Simulation summary

La2AlGaO6 (space group C2/m) by PBEsol => average distance between Ga and its 6 nearest neighbours 1.972 Å, average distance between Al and its 6 nearest neighbours 1.902 Å